bare Mo(110), reaction [C4H10N]* + MoO2Cl2 → Cl* + [C4H10N]MoO2Cl* at a full inhibitor layer of butylamine (bound by BuNH2 → C4H10N* + ½ H2; 5.9 per nm²), less one molecule per cell,, 1.54 nm² cell / rev-vdW-DF2//r²SCAN+rVV10 (remark: not checked against measurements; the top may be a constrained point on the way into the layer) / transition-state energy relative to the separated reactants 0.15 eV
a-Ta2O5 slab with 4.7 surface OH per nm², reaction MoCl5 → MoCl4* + Cl* at a full inhibitor layer of acetylacetone (enol) (bound by Hacac + OH* → C5H7O2* + H2O; 3.1 per nm²), 1.27 nm² of surface per supercell / rev-vdW-DF2//r²SCAN+rVV10 (remark: not checked against measurements; from a constrained structure, not a true saddle; one patch of a glass that a learned potential made; other bonds change too; the slab has a lower form) / transition-state energy relative to the separated reactants -0.29 eV / activation energy from the adsorbed state 0.56 eV
organosilicate glass (SiCOH) in porous form (methyl:Si = 2:3, cell formula Si27C18O45H54), reaction Si-O + HBr → Si-Br + H-O of one molecule with one Si-O bond, single typical site: bond length 1.62 Å, Si under attack with 3 O and 1 C neighbors, departing O with 2 Si neighbors and a bond angle of 141° / PBE0-D3(BJ) on r²SCAN+rVV10 geometries (remark: barely checked against measurements; the glass is a bond-switching model; probably about 0.2 eV too low, to judge by coupled cluster on molecules) / TS energy (relative to the isolated molecule and bare glass) 1.07 eV / activation energy relative to the molecule's lowest-energy state next to the bond 1.44 eV
amorphous HfO2 with no terminating surface groups, reaction MoCl5 → MoCl4* + Cl* at a full inhibitor layer of aniline (bound by aniline → C6H6N* + H*; 1.7 per nm²), less one molecule per cell,, 1.19 nm² of surface per supercell / HSE06-D3(BJ)//r²SCAN+rVV10 (remark: not checked against measurements; one patch of a glass that a learned potential made; the reference layer relaxed to a lower form) / transition-state energy relative to the separated reactants -3.15 eV / activation energy from the adsorbed state 0.57 eV / reaction energy to the adsorbed products, relative to the separated reactants -3.57 eV
wurtzite CoO(0001) with 5.7 bridging OH per nm² (a model of cobalt's native oxide), reaction O-H* + HfCl4 → O-HfCl3* + HCl at a full inhibitor layer of aniline (bound by aniline + OH* → C6H6N* + H2O; 3.6 per nm²), 1.40 nm² cell / r²SCAN+rVV10 (remark: not checked against measurements; a higher saddle may lie on the way; from a constrained structure, not a true saddle) / transition-state energy relative to the separated reactants -1.59 eV / activation energy from the adsorbed state 0.89 eV / shift of the transition-state energy by the inhibitor, inhibited less uninhibited surface, each at its best site 0.93 eV
clean W(110), reaction Mo(MeCp)(CO)2(NO) → O* + C8H7MoNO2* (Mo(MeCp)(CO)2(NO) = dicarbonyl(methylcyclopentadienyl)(nitrosyl)molybdenum) at a full inhibitor layer of aniline (bound by aniline → C6H6N* + ½ H2; 2.0 per nm²), less one molecule per cell,, 1.48 nm² of surface per supercell / r²SCAN+rVV10 (remark: not checked against measurements) / transition-state energy relative to the separated reactants -5.67 eV / activation energy from the adsorbed state 0.57 eV / reaction energy to the adsorbed products, relative to the separated reactants -9.16 eV
a-Si3N4 with 4.3 NH2/nm² and 4.3 NH/nm², reaction N-[C4H8O]* + HfI4 → N-HfI3* + [C4H8O]I* at a full inhibitor layer of butanal (bound by butanal → C4H8O*; 0.9 per nm²), 1.16 nm² of surface per supercell / r²SCAN+rVV10 (remark: not checked against measurements; an unconfirmed saddle; its edge-sharing tetrahedra may be unusually reactive; one patch of a glass that a learned potential made; the slab has a lower form) / transition-state energy relative to the separated reactants -0.65 eV / activation energy from the adsorbed state 1.11 eV
AlN in the amorphous state, reaction Al-N + NH3 → Al-NH2 + H-N of one molecule with one Al-N bond, for one 1.84 Å bond chosen as representative, with 4 N around the Al under attack and 4 Al around the leaving N, at 85°, 126° and 129° to the bond / r²SCAN on r²SCAN+rVV10 geometries (remark: barely checked against measurements; a learned potential made the glass; other bonds change too; probably about 0.2 eV too low, to judge by coupled cluster on molecules; the search is unsure in glasses with a metal; the attacked bond doesn't fully break; includes a lasting rearrangement of the glass) / TS energy (relative to the isolated molecule and bare glass) 3.25 eV
methylated amorphous SiO2 with 2.8 Si-CH3/nm² and 1.4 OH/nm² (model of SiOCH), reaction Ru(tmm)(CO)3 → Ru(tmm)(CO)2* + CO (Ru(tmm)(CO)3 = tricarbonyl(trimethylenemethane)ruthenium) at a full inhibitor layer of butanoic acid (bound by nPrCOOH + OH* → C4H7O2* + H2O; 0.7 per nm²), 1.45 nm² of surface per supercell / HSE06-D3(BJ)//r²SCAN+rVV10 (remark: not checked against measurements; an unconfirmed saddle; one patch of a glass that a learned potential made; the slab may have a lower form) / transition-state energy relative to the separated reactants 1.15 eV / activation energy from the adsorbed state 1.78 eV / shift of the transition-state energy by the inhibitor, inhibited less uninhibited surface, each at its best site -0.01 eV
a-TiO2 slab with 4.1 surface OH per nm², reaction TiCl4 → TiCl3* + Cl*, 1.46 nm² of surface per supercell / ωB97M-V//r²SCAN+rVV10 (remark: r2SCAN+rVV10 missed its lab check on barriers; one patch of a glass that a learned potential made) / transition-state energy relative to the separated reactants -1.02 eV
amorphous Al2O3 with 7.2 OH per nm², reaction Mo(C6H6)2 → Mo(C6H6)* + C6H6 at a full inhibitor layer of (dimethylamino)trimethylsilane (bound by SiMe3(NMe2) + H* → SiC3H9* + C2H7N; 2.7 per nm²), less one molecule per cell,, 1.11 nm² cell / optB88-vdW//r²SCAN+rVV10 (remark: not checked against measurements; a structure isn't fully relaxed; from a constrained structure, not a true saddle; one patch of a glass that a learned potential made; the slab has a lower form; the true top may be higher) / transition-state energy relative to the separated reactants 0.27 eV / shift of the transition-state energy by the inhibitor, inhibited less uninhibited surface, each at its best site -0.36 eV
amorphous InGaZnO4 with 6.9 OH per nm², reaction O-H* + Hf(NMe2)4 → O-Hf(NMe2)3* + HNMe2 (Hf(NMe2)4 = tetrakis(dimethylamido)hafnium) at a full inhibitor layer of (dimethylamino)trimethylsilane (bound by SiMe3(NMe2) + H* → SiC3H9* + C2H7N; 3.4 per nm²), 1.16 nm² cell / rev-vdW-DF2//r²SCAN+rVV10 (remark: not checked against measurements; a surface atom is drawn up, over an unknown barrier; an unconfirmed saddle; one patch of a glass that a learned potential made; the slab has a lower form) / transition-state energy relative to the separated reactants 2.11 eV / activation energy from the adsorbed state 2.67 eV / shift of the transition-state energy by the inhibitor, inhibited less uninhibited surface, each at its best site 3.74 eV
hydrogenated amorphous silicon carbide (SiC:H) with 42% H (modelled as Si40C44H60), reaction Si-CH3 + H2 → Si-H + CH4 of one molecule with one Si-CH3 bond, mean over 3 typical bonds / rev-vdW-DF2 on r²SCAN+rVV10 geometries (remark: barely checked against measurements; the glass is a bond-switching model; probably about 0.2 eV too low, to judge by coupled cluster on molecules) / TS energy (relative to the isolated molecule and bare glass) 2.89 eV / activation energy relative to the molecule's lowest-energy state next to the bond 2.77 eV
pristine TiN(100), reaction Ru(EtCp)2 → C14H17Ru* + H* (by C-H scission, on the surface's metal atoms; Ru(EtCp)2 = bis(ethylcyclopentadienyl)ruthenium) at a full inhibitor layer of butanal (bound by butanal → C4H7O* + ½ H2; 5.6 per nm²), less one molecule per cell,, 1.78 nm² of surface per supercell / optB88-vdW//r²SCAN+rVV10 (remark: not checked against measurements; a higher saddle may lie on the way; an unconfirmed saddle) / transition-state energy relative to the separated reactants 1.45 eV / activation energy from the adsorbed state 2.29 eV / shift of the transition-state energy by the inhibitor, inhibited less uninhibited surface, each at its best site 1.23 eV
clean Ru(0001), reaction Hf(MeCp)2Me(OMe) → Hf(MeCp)2(OMe)* + Me* (Hf(MeCp)2Me(OMe) = methoxo(methyl)bis(methylcyclopentadienyl)hafnium) at a full inhibitor layer of 3-hexyne (bound by hexyne → C6H9* + ½ H2; 3.2 per nm²), 1.57 nm² of surface per supercell / r²SCAN+rVV10 (remark: not checked against measurements; an unconfirmed saddle) / transition-state energy relative to the separated reactants 1.69 eV / activation energy from the adsorbed state 2.43 eV / shift of the transition-state energy by the inhibitor, inhibited less uninhibited surface, each at its best site 3.40 eV
carbon-doped oxide (SiCOH) with one CH3 for every three Si (amorphous Si30C10O55H30 model), reaction Si-O + HF → Si-F + H-O of one molecule with one Si-O bond, one representative site, d(Si–O) = 1.6 Å, ∠Si–O–Si = 164°, attacked Si bound to 4 O, leaving O to 2 Si / r²SCAN+rVV10 (remark: barely checked against measurements; the glass is a bond-switching model; probably about 0.2 eV too low, to judge by coupled cluster on molecules; the highest of 2 saddles; a higher saddle may lie on the way) / TS energy (relative to the isolated molecule and bare glass) 0.91 eV / activation energy relative to the molecule's lowest-energy state next to the bond 1.40 eV
amorphous SiO2 with one OH group per six Si atoms (Si36O75H6 model), reaction Si-O + H2 → Si-H + H-O of one molecule with one Si-O bond, single 1.64 Å bond picked for low TS energy, attacked Si 4-fold coordinated by O, leaving O 2-fold coordinated by Si, bond angle at that O 120° / r²SCAN+rVV10 (remark: barely checked against measurements; the glass is a bond-switching model; probably about 0.2 eV too low, to judge by coupled cluster on molecules) / TS energy (relative to the isolated molecule and bare glass) 2.13 eV / activation energy relative to the molecule's lowest-energy state next to the bond 2.26 eV
bare Cu(111), reaction [C6H6N]* + HfCp2Cl2 → Cl* + [C6H6N]Hf(C5H5)2Cl (HfCp2Cl2 = dichlorobis(cyclopentadienyl)hafnium) at a full inhibitor layer of aniline (bound by aniline → C6H6N* + ½ H2; 5.4 per nm²), 1.48 nm² cell / optB88-vdW//r²SCAN+rVV10 (remark: not checked against measurements; a higher saddle may lie on the way; a surface atom is drawn up, over an unknown barrier; an inhibitor lifts off the surface, over an unknown barrier; an unconfirmed saddle) / transition-state energy relative to the separated reactants 1.05 eV / activation energy from the adsorbed state 1.66 eV
Cu2O(100) with 5.6 bridging OH/nm² (model of native copper oxide), reaction Ru(EtCp)2 → C14H17Ru* + H* (by C-H scission; Ru(EtCp)2 = bis(ethylcyclopentadienyl)ruthenium) at a full inhibitor layer of aniline (bound by aniline + OH* → C6H6N* + H2O; 4.2 per nm²), 1.43 nm² of surface per supercell / HSE06-D3(BJ)//r²SCAN+rVV10 (remark: not checked against measurements; a surface atom is drawn up, over an unknown barrier; from a constrained structure, not a true saddle) / transition-state energy relative to the separated reactants 3.17 eV / activation energy from the adsorbed state 3.91 eV / shift of the transition-state energy by the inhibitor, inhibited less uninhibited surface, each at its best site 2.73 eV